- p(2×2)-reconstructed Si(100) slab (initially adsorbate-free, tilted dimers) with Cl added at a surface density of 13.5 nm⁻², recoil ejection of SiCl3 from the surface, T = 0 K, supercell area 1.18 nm², outward normal recoil of the whole SiCl₃ species, with its Si atom 1.88 Å deeper than the topmost atom and 1 Si–Si bond to the surface: RPBE on r2SCAN geometries (remark: the same calculation in r2SCAN missed its lab check on differences between elements' cohesive energies) neutral SiCl₃ removal energy at frozen geometry 2.05 eV
- TiN(100) with each replaced N exchanged for 2 O, 8.4 per nm², starting from the bare surface, recoil ejection of TiO from the surface, outward-normal kick to the whole TiO group incl. shared ligands, 1 Ti-N, 3 Ti-O and 2 O-Ti bonds to the surface, Ti 2.55 Å below the highest atom, 0.71 nm² cell, 0 K: PBEsol on r2SCAN geometries (remark: not checked against measurements) neutral TiO removal energy at frozen geometry 12.39 eV
- m-HfO₂(1̄11) surface, modified from bare by replacing O with 2 Cl (0.8 nm⁻²), recoil ejection of Hf from the surface, surface-normal outward recoil, Hf with 5 Hf-O / 2 Hf-Cl bonds to the surface, 1.77 Å below the topmost atom, lateral cell 1.31 nm², 0 K: r2SCAN (remark: not checked against measurements) unrelaxed binding energy of Hf (cost of removal as a neutral atom, all atoms fixed) 24.65 eV
- initially clean Mo(100) with 10.1 S atoms added per nm², recoil ejection of S from the surface, outermost surface S, 4-fold coordinated to Mo, kicked straight out along the normal, lateral cell area 0.79 nm², 0 K: r2SCAN (remark: this method missed its lab check on differences between elements' cohesive energies) unrelaxed binding energy of S (cost of removal as a neutral atom, all atoms fixed) 5.40 eV
- α-cristobalite SiO₂(101) with trimethylsiloxy and OH coverages of 2.4 and 2.4 nm⁻², recoil ejection of OH from the surface, center-of-mass impulse on OH along the outward normal, with its O atom 4.38 Å below the highest atom and 1 O-Si bond to the substrate, cell area 1.63 nm², T = 0 K: r2SCAN+rVV10 on r2SCAN geometries (remark: not checked against measurements) neutral OH removal energy at frozen geometry 6.11 eV